r2SCAN predicts that Sc3NiGa3 in C2/m has a width of hyperbolic range of 0.00 eV and a mean interband ε2 from 800 to 2500 nm of 37.

r2SCAN+SOC gives ScInS2 in R-3m a valence spin splitting of 0.00 meV, a valence spin splitting coefficient α of 0.00 eV Å, a conduction spin splitting of 0.00 meV and a conduction spin splitting coefficient α of 0.00 eV Å.

r2SCAN+rVV10 gives tetragonal K2Po4RaSn in I-42m an electrons per atom (filled shells, K 3p) of 6.0, a band centre from the valence band top (filled shells, K 3p) of -14.05 eV, an electrons per atom (filled shells, Sn 5s) of 1.4, a band centre from the valence band top (filled shells, Sn 5s) of -7.10 eV, an electrons per atom (filled shells, Sn 5p) of 2.3 and a band centre from the valence band top (filled shells, Sn 5p) of -3.33 eV.

r2SCAN predicts that orthorhombic Mn5Mo5Si6 in Amm2 has a states at the Fermi level of 0.52 per eV per atom.

HSE06 gives monoclinic Cs2SSiTe2 in C2/m a calculated band gap of 2.84 eV.

r2SCAN predicts that La2Co2Ge2C in C2/m has an elastic constant (C46) of 11.7 GPa.

r2SCAN predicts that orthorhombic BMg2O5Sc in Pbam has a field gradient Vzz (Sc) of 4.51 ×10²¹ V/m², a field gradient's asymmetry (Sc) of 0.58, a quadrupole coupling size (Sc) of 24.0 MHz, a highest NQR line (Sc) of 4.96 MHz, a field gradient Vzz (B) of 2.75 ×10²¹ V/m² and a field gradient's asymmetry (B) of 0.09.

r2SCAN gives monoclinic P2S3TeY6 in C2/m an interband ε2 (3 eV) of 3.5 and an interband ε2 (5 eV) of 7.0.